DFT results

iridium (Ir) (Fm-3m, cubic), randomly distributed substitutional Re on Ir sites, 12.0 per 100 lattice sites | DFT (PBEsol) | typical nearest-neighbor distance d(Re–Re): 2.71 angstrom | typical separation of Re from its nearest Ir neighbour: 2.67 angstrom | typical nearest-neighbor distance d(Ir–Ir): 2.68 angstrom
copper (Cu) (Fm-3m, cubic), randomly distributed substitutional Re on Cu sites, 2.9 per 100 lattice sites | DFT (PBEsol) | typical nearest-neighbor distance d(Re–Re): 3.95 angstrom | typical separation of Re from its nearest Cu neighbour: 2.54 angstrom | typical nearest-neighbor distance d(Cu–Cu): 2.51 angstrom